DFT results

InGa4AlSb6 in Cm, -3% biaxial strain in the (001) plane
functional: DFT-r2SCAN
calculated band gap Eg: 0.23 eV

HfZrTi2Se8 in #6
functional: DFT-PBE
remark: doubtful
directional harmonic mean hole mass ⟨1/mh*⟩⁻¹: 0.334 m_0